First-principles data

ordered Mg0.5Zn0.5O (R-3m, rhombohedral), +1% biaxial strain in the (0001) plane by PBE → V/N 10.0 A^3/atom